First-principles data

crystal; symmetry; system; theory; remark; result
Si; -; fluorine-oxygen pair (F_i–O_i), charge -1, Cs symmetry, local vibrational mode: the 2nd highest of 2; r2SCAN; -; "greater of the fractional contributions to the mode kinetic energy from the 2 Si neighbours 1.65 Å away from the O of the defect 0.34; lesser of the fractional contributions to the mode kinetic energy from the 2 Si neighbours 1.65 Å away from the O of the defect 0.33; mode kinetic energy fraction on the defect O 0.30; angle between ⟨111⟩ and the displacement of the defect O atom 11 deg"
α-quartz SiO2; -; fluorine-vacancy pair (FO–VSi), charge -3, C1 symmetry, local vibrational mode: the only one found about its light atoms, mainly a stretch of Si-F, in a phonon gap; r2SCAN; further local modes may be missing; "mode kinetic energy fraction on the defect F 0.49; fractional contribution to the mode kinetic energy from a Si neighbour 1.57 Å away from the F of the defect 0.43; vibration angle of the defect's F atom with respect to the c-axis 41 deg"
monoclinic HfO2; P21/c; vacancy of O next to interstitial H, charge +1, at a 3-fold site of O, C1 symmetry, local vibrational mode: the highest of 2; r2SCAN; the H fills the vacancy; mode kinetic energy fraction on the defect H 0.98
β-Ga2O3; No. 12; sulfur-hydrogen pair (S_O–H_i), charge +1, at a 3-fold site of O, C1 symmetry, local vibrational mode: the highest of 2, mainly a stretch of O-H; r2SCAN; the structure may be metastable in r2SCAN; "mode kinetic energy fraction on the defect H 0.94; mode kinetic energy fraction on O at 0.98 Å from the defect's H 0.06"
4H-SiC; No. 186; magnesium-magnesium pair (MgSi–MgSi), 4H polytype, charge -1, C1 but nearly Cs symmetry, local vibrational mode: the highest of 3, mostly of atoms other than the defect's Mg, in a phonon gap; r2SCAN; the ground state's spin is unsure; "fractional contribution to the mode kinetic energy from a C neighbour 2.06 Å away from the Mg of the defect 0.59; mode kinetic energy fraction on the defect Mg 0.05"
GaN; -; vacancy-hydrogen pair (V_Ga–H_i), charge -1, C1 but nearly Cs symmetry, local vibrational mode: the 4th highest of 4, mostly of atoms other than the defect's H, in a phonon gap; r2SCAN; -; "mode kinetic energy fraction on N at 1.03 Å from the defect's H 0.69; mode kinetic energy fraction on the defect H 0.05"
α-Al2O3; No. 167; vacancy-hydrogen pair (V_O–H_i), charge -3, C1 symmetry, local vibrational mode: the highest of 3; r2SCAN; -; "mode kinetic energy fraction on the defect H 0.97; vibration angle of the defect's H atom with respect to the c-axis 57 deg"
ZnGaInO4; No. 10; nitrogen dopant on an oxygen site (NO), Ga and Zn ordered in rows, charge +4, C1 symmetry, local vibrational mode: the highest of 3 found about its light atoms; r2SCAN; further local modes may be missing; "mode kinetic energy fraction on the defect N 0.61; mode kinetic energy fraction on O at 1.35 Å from the defect's N 0.29; mode kinetic energy fraction on O at 1.38 Å from the defect's N 0.09"